Computed values

Q: What does LAK on r2SCAN geometries give for a Zn atom (bonded to 3 O; 3.53 Å from the defect) at an O vacancy holding one H (charge +1; as H on metal; the missing O was bonded to 1 Ga and 3 Zn; nearest metals Ga at 1.8 Å, Zn at 2.0 Å, Zn at 2.5 Å, Zn at 2.7 Å and Ga at 3.2 Å) in amorphous Ga-Zn mixed oxide with a molar Ga-to-Zn ratio of 1:5 (remark: such values missed their lab check; a learned potential made the glass)?
A: The quadrupole coupling C_Q of ⁶⁷Zn is 59.3 MHz.

Q: What does HSE06 on r2SCAN geometries give for a Zn atom (bonded to 5 O; 3.14 Å from the defect) at interstitial H (charge -1; as H on metal; nearest metals In at 1.8 Å, Zn at 2.7 Å, In at 2.8 Å, Zn at 2.9 Å and Zn at 2.9 Å) in amorphous In-Zn oxide (In:Zn = 1:5) (remark: such values missed their lab check; a learned potential made the glass; usually not the lowest form at this charge; includes a lasting rearrangement of the glass)?
A: The quadrupole coupling C_Q of ⁶⁷Zn is 15.0 MHz.

Task: estimate the LAK on r2SCAN geometries result for a Zn atom (bonded to 4 O at 1.96 to 2.07 Å) in amorphous Ga-Zn mixed oxide with a molar Ga-to-Zn ratio of 1:2 (quenched structure 7, no defects) (remark: such values missed their lab check; a learned potential made the glass).
Answer: quadrupole coupling C_Q of ⁶⁷Zn 20.8 MHz

Task: estimate the LAK on r2SCAN geometries result for a Zn atom (bonded to 3 O and 1 H; to 3 O without the defect; 1.79 Å from the defect) at an O vacancy with one H 2.9 Å away (charge -1; as H on metal; the missing O was bonded to 1 Ga and 3 Zn; the metals nearest to the vacant site are Zn at 1.7 Å, Ga at 1.7 Å, Zn at 1.7 Å, Zn at 2.6 Å and Zn at 2.9 Å) in amorphous In-Ga-Zn oxide (In:Ga:Zn = 1:3:6) (remark: such values missed their lab check; a learned potential made the glass; metals trap two of the electrons, and in HSE06 such forms are almost never as stable as charge +1).
Answer: quadrupole coupling C_Q of ⁶⁷Zn -31.4 MHz